First-principles data

At the rev-vdW-DF2 level, the band of the antisymmetric C-H stretch of CH3 bonded to Si (4 modes per cell) at the reacting site after the step N-H* + SiMe3Cl → N-SiMe2Cl* + CH4 on β-Si3N4(0001) with 6.0 NH2 and 6.0 NH per nm² (1.5 nm² cell) (remark: not checked against measurements; the product may have lower forms) shows an integrated IR absorption intensity per cell, polarised along the surface normal of 9.2 km/mol.

At the HSE06 on r2SCAN geometries level, a Ga atom (bonded to 4 O at 1.77 to 1.85 Å) in amorphous InGaZnO4 with a low mass density of 5.24 g cm⁻³ (melt-quench model no. 5, without defects) (remark: such values missed their lab check; a learned potential made the glass) shows a ⁷¹Ga quadrupolar coupling constant C_Q of -15.4 MHz.

According to HSE06 hybrid DFT, an Al interstitial in InP (at the lowest point of the migration energy curve) (remark: the same calculation in r2SCAN missed its lab check) has a diagonal component of the isotropic elastic dipole tensor, P11 = P22 = P33 (charge state +3, EF at VBM, positive for lattice expansion) of 10.4 eV.

According to DFT (PBEsol), one Ru ad-atom on Ru(0001) covered by 1.0 ML of pseudomorphic Co (remark: functionals disagree on its spin; the added element's arrangement is assumed) has a hcp versus fcc hollow energy difference, hcp minus fcc of -0.481 eV.